Calculated properties

1. La3Ni3Bi (space group P63/m): r2SCAN bulk resistivity times mean free path along the axis where the product is largest 72.0 ×10⁻¹⁶ Ω m²
2. Th3SnC (space group Cmcm): r2SCAN absorption cross section per unit volume of a small sphere in water from 400 to 700 nm 16 μm²/μm³, absorption cross section per unit volume of a small sphere in water from 700 to 1350 nm 5.0 μm²/μm³
3. CaPtPb (space group Pnma): r2SCAN bulk modulus K 74 GPa
4. NbPd15Sn4 (space group P4/mmm): r2SCAN Nb-4d N(EF) per eV per Nb atom 0.37, Pd-4d N(EF) per eV per Pd atom 0.10, Sn-5s N(EF) per eV per Sn atom 0.006, Sn-5p N(EF) per eV per Sn atom 0.23
5. Fe5B2As (space group I4/mcm): r2SCAN 3d-projected electron count per Fe site in the occupied bands 6.8, band center ε_3d − EF of occupied Fe states -2.97 eV, 2p-projected electron count per B site in the occupied bands 2.8, band center ε_2p − EF of occupied B states -5.11 eV, 4s-projected electron count per As site in the occupied bands 1.6, band center ε_4s − EF of occupied As states -13.17 eV
6. Y4SbAsSe2 (space group P2/m): r²SCAN+rVV10 stiffness coefficient c46 23.7 GPa
7. MgIr2Al2 (space group P4/mbm): r2SCAN absorption cross section per unit volume of a small sphere in water from 400 to 700 nm 17 μm²/μm³, absorption cross section per unit volume of a small sphere in water from 700 to 1350 nm 6.9 μm²/μm³
8. Sr2CoN (space group P4/mmm): r²SCAN+rVV10 principal EFG component Vzz at the Sr site -15.5 ×10²¹ V/m², EFG asymmetry parameter η at the Sr site 0.16, Sr quadrupolar coupling constant CQ (absolute value) 114 MHz, max. NQR freq. (Sr) 19.0 MHz, principal EFG component Vzz at the Co site 0.26 ×10²¹ V/m², EFG asymmetry parameter η at the Co site 0.39
9. BaAgScS3 (space group Cmcm): r2SCAN 4d-projected electron count per Ag site in the occupied bands 9.7, silver 4d band centre (filled states only, valence band top at zero) -4.02 eV, 5p-projected electron count per Ba site in the occupied bands 6.0, barium 5p band centre (filled states only, valence band top at zero) -12.74 eV, 3d-projected electron count per Sc site in the occupied bands 1.6, 3p-projected electron count per S site in the occupied bands 5.1
10. La2S3 (space group Pnma): r²SCAN+rVV10 stiffness coefficient c11 136 GPa, stiffness coefficient c12 47.4 GPa, stiffness coefficient c13 58.0 GPa, stiffness coefficient c22 137 GPa, stiffness coefficient c23 51.6 GPa, stiffness coefficient c33 96.4 GPa
11. Mg3PdZn2 (space group Cmmm): r2SCAN calculated band gap 0.0 eV
12. Ca8NiZn2 (space group C2/m): r2SCAN volume magnetization μ0M 0.009 T, P(EF) -2 %
13. HgCdSe2 (space group Cm): r²SCAN+rVV10 rate of change of the band gap with pressure 31.7 meV/GPa, calculated hydrostatic deformation potential of the gap (dE_g/dlnV) -1.70 eV, calculated dE_g^dir/d ln V -1.70 eV, modulus of hydrostatic compression 53.7 GPa
14. C7H8BNO2 (space group P212121): r²SCAN+rVV10 volume 9 Å³ per atom
15. InGeSe (space group R-3m): r²SCAN+rVV10 5s-projected electron count per In site in the occupied bands 1.1, indium 5s band centre (filled states only, valence band top at zero) -6.11 eV, 5p-projected electron count per In site in the occupied bands 1.6, 4s-projected electron count per Ge site in the occupied bands 1.3, germanium 4s band centre (filled states only, valence band top at zero) -8.99 eV, 4p-projected electron count per Ge site in the occupied bands 2.8
16. TaNbRhIr (space group I-4m2): r2SCAN density of states at the Fermi level with spin-orbit coupling 0.68 per eV per atom, cohesive energy Ec including the spin-orbit interaction 6.94 eV/atom
17. Sr2Ag3InGa4 (space group P-4m2): r2SCAN bulk resistivity times mean free path along the axis where the product is largest 26.2 ×10⁻¹⁶ Ω m²
18. Au6Zn (space group P4/mmm): r2SCAN imaginary part of the interband dielectric function at 0.5 eV 75, imaginary part of the interband dielectric function at 0.75 eV 60, imaginary part of the interband dielectric function at 1 eV 37, imaginary part of the interband dielectric function at 1.25 eV 34, imaginary part of the interband dielectric function at 1.5 eV 17, imaginary part of the interband dielectric function at 2 eV 7.1
19. TlRa2Cu2CmO7 (space group Pmm2): r²SCAN shifted to the HSE06 gap n∞ 2.33, electronic contribution to the dielectric constant 5.43, 589 nm refractive index 2.58, double refraction at long wavelengths 0.269, Δn at 589 nm 0.494, direct absorption onset at α = 1 μm⁻¹ 2.23 eV
20. Hf3C2Sb (space group P63/mmc): r2SCAN Hf–C nearest-neighbor distance 2.25 Å, Hf–Sb nearest-neighbor distance 3.00 Å
21. YAu2(SO4)4 (space group C2/m): r2SCAN 4d-projected electron count per Y site in the occupied bands 1.1, yttrium 4d band centre (filled states only, valence band top at zero) -6.45 eV, 5d-projected electron count per Au site in the occupied bands 9.1, gold 5d band centre (filled states only, valence band top at zero) -4.11 eV, 3p-projected electron count per S site in the occupied bands 1.2, sulfur 3p band centre (filled states only, valence band top at zero) -7.85 eV
22. Ba2MgAu4Si3 (space group P-4m2): r2SCAN average Bader charge of Ba 1.27 e, average Bader charge of Mg 1.52 e, average Bader charge of Au -1.14 e, average Bader charge of Si 0.16 e
23. Ra2Sr2Sb2O (space group I4/mmm): HSE06 calculated minimum direct band gap 1.10 eV, calculated band gap with SOC 0.81 eV, calculated minimum vertical band gap in the presence of SOC 0.81 eV
24. Na2UZrN4 (space group P2/m): r2SCAN electron band mass 2.30 m_e